Simulation summary

Ir3Ni3Ge2Si (P-62m) | SG4 | density of states within about 0.2 eV of the Fermi energy: 0.561 states/eV per atom
MgZn2S3 (R3m) | GGA-PBEsol | frequency of the lowest Γ-point optical mode (negative values denote imaginary frequencies): 59.71 cm⁻¹ | directionally averaged lattice thermal conductivity κL at 300 K: 15.65 W m⁻¹ K⁻¹ | κph(300 K) perpendicular to the c axis: 17.20 W m⁻¹ K⁻¹ | c-axis κ_lat at 300 K: 12.56 W m⁻¹ K⁻¹ | average lattice thermal conductivity of the isotopically pure crystal at 300 K: 16.33 W m⁻¹ K⁻¹
Ti2Ag (I4/mmm), -1.5% uniaxial strain along [001] | HSE12s | density of states within about 0.2 eV of the Fermi energy: 0.371 states/eV per atom | mean Fermi velocity ⟨vF⟩: 5.199 10⁵ m/s | energy relative to the unstrained structure: 0.668 meV atom⁻¹ | uniaxial normal stress (compression negative): -0.729 GPa
Ba3InO5 (I4/mcm) | HSE | formation energy: -2.02 eV/atom
SnGe3Se8 (C2) | GGA-PBEsol | mean atomic volume: 27.9 A^3/atom
Cs6Au4BrCl (I4/mmm) | DD-RSH-CAM | calculated minimum vertical band gap: 2.789 eV
Sc2Ti2O7 (C2/m) | PBE0 | calculated VBM–CBM gap: 6.19 eV
V2In (I4/mmm) | PET-MAD-S 1.6 (machine-learned potential) | Voigt–Reuss–Hill shear modulus: 64.51 GPa | modulus of elasticity (Hill average): 168.1 GPa | c11: 189.9 GPa | c12: 133.3 GPa | c13: 110.1 GPa | c33: 193.8 GPa
B2NAs (P-4m2) | GGA-PBEsol | calculated VBM–CBM gap: 0.00 eV
POCl (P4/nmm) | BLYP+D3 | mean atomic volume: 15.7 A^3/atom
TaRuCo (P63/mmc), at 9 GPa | HSE | density of states within about 0.2 eV of the Fermi energy: 0.368 states/eV per atom
Mg2Cd3SeS4 (Cm) | r²SCAN | a-axis lattice constant: 13.72 Å | lattice constant b: 4.139 Å | c lattice constant: 10.10 Å | density: 3.948 g/cm³ | average distance from each atom to its closest neighbor: 2.499 Å | β angle of the conventional unit cell: 119.6 deg
As4Se3O4 (Amm2) | r²SCAN | density: 5.413 g/cm³ | average distance from each atom to its closest neighbor: 2.178 Å | a-axis lattice constant: 7.889 Å | lattice constant b: 3.465 Å | c lattice constant: 13.48 Å | average As-site bond length (4 nearest neighbors): 2.189 Å
Ge11Si5 (P3m1) | GGA-PBEsol (remark: without LO-TO splitting) | highest phonon wavenumber at q = 0 (without LO–TO splitting): 469 cm⁻¹
SnGe3SSe3 (R3m) | r²SCAN (remark: doubtful: it relaxed to a cell whose proportions differ from the given one's by over 8%) | formation energy: -0.21 eV/atom
In3Al2P4Sb (Imm2), +1.6% uniaxial strain along [100] | SevenNet-0 (machine-learned potential) | frequency of the lowest Γ-point optical mode (negative values denote imaginary frequencies): 45.12 cm⁻¹
Au2Zn4GeSi (P-6m2) | r²SCAN (remark: doubtful) | density of states within about 0.2 eV of the Fermi energy: 0.420 states/eV per atom
MgCu5 (P6/mmm) | HISS+SOC | mean atomic volume: 14.2 A^3/atom
V4CN3 (P2/m) | MACE-MPA-0 (machine-learned potential) | frequency of the lowest Γ-point optical mode (negative values denote imaginary frequencies): 127.8 cm⁻¹
Ba3Sn2O7 (Cmmm) | r²SCAN (remark: without LO-TO splitting) | highest phonon wavenumber at q = 0 (without LO–TO splitting): 683 cm⁻¹
BaHN (I4mm) | SevenNet-l3i5 (machine-learned potential) | frequency of the lowest Γ-point optical mode (negative values denote imaginary frequencies): 138.8 cm⁻¹
MgZn3Se4 (P-43m) | HSE | formation energy: -1.00 eV/atom
HgZn3Se4 (P-43m), on the lattice of HgZn3S4 | DFT-LDA (remark: doubtful) | ε∞ (isotropic average): 8.727 | n∞ (orientational average): 2.954
KAlTe2 (I-42d) | r²SCAN+rVV10 | mean atomic volume: 35.3 A^3/atom
AlNbO4 (I41md), +0.75% shear strain between [001] and [100] | r²SCAN | calculated VBM–CBM gap: 2.60 eV
MgAg2SiSSe3 (Cm) | GGA-PBEsol (remark: doubtful) | ε∞ (isotropic average): 7.241 | n∞ (orientational average): 2.691
BiSbAs2 (R3m) | rVV10 | c33: 34.15 GPa | c44: 4.47 GPa | νH: 0.347
HfPd2Ni (I4/mmm) | PET-OMat-S (machine-learned potential) | formation energy: -0.67 eV/atom
ZnCdAl2Cl8 (P1) | optB88-vdW (remark: doubtful) | hole effective mass mh* harmonically averaged over directions: 2.935 m_e
TiW2N3 (R32) | GGA-PBEsol | intrinsic resistivity at 300 K: 21.5 μΩ cm
TiAgGa (Amm2) | GGA-PBEsol | longitudinal sound velocity vl (polycrystalline): 5.183 km/s | transverse elastic wave velocity in the polycrystal: 2.800 km/s | Debye characteristic temperature from elastic data: 369.5 K
Cs2SrOsO6 (Fm-3m), on the lattice of Rb2SrOsO6 | HSE | calculated minimum vertical band gap: 2.338 eV